Simulation summary

* Fe3GeN (Cmcm): DFT-PBEsol mass density 8.260 g cm⁻³, average nearest-neighbor distance 1.986 Å, lattice parameter along the a axis 2.761 Å, b-axis lattice constant 9.898 Å, c-axis length 7.479 Å, avg. NN distance at the Fe site (2 neighbors) 1.889 Å
* PdRuF6 (P3): DFT-PBEsol mass density 5.136 g cm⁻³, average nearest-neighbor distance 1.957 Å, lattice parameter along the a axis 5.059 Å, c-axis length 14.07 Å